First-principles data

| Formula | Symmetry | Method | Volume [Å³ per atom] |
|---|---|---|---|
| ordered In0.5Al0.25Ga0.25N | Pm | GGA-PBE | 14 |
| AuPdPtNi | Cm | GGA-PBE | 15 |
| alpha-cesium fluorosulfinate | - | MACE-MPA-0 (machine-learned potential) | 25 |
| W$_3$Ta | R-3m | PET-OMAD-S (machine-learned potential) | 16 |